Calculated properties

Q: What does PET-OMat-S (machine-learned potential) give for cubic HfCoNiGa (#216)?
A: The bulk modulus B is 159 GPa.

Task: estimate the HSE06 result for a monoclinic Ca₂Fe₂Ge₂N(010) slab (#12) (9.8 Å thick film) (remark: doubtful: it includes the strain energy of another functional's geometry).
Answer: γ_surf 1.44 J/m²

Task: estimate the MS-PBEl result for an orthorhombic La₅FeAg₂(010) slab (#55) (6.1 Å thick film) (remark: doubtful: it includes the strain energy of another functional's geometry).
Answer: γ_surf 0.68 J/m²

Q: What does PBEsol give for a tetragonal SrCu₂As₂(100) slab (#129) (8.5 Å thick film)?
A: The electronic DOS in a window of about ±0.2 eV centered on the Fermi energy is 0.475 states/eV per atom.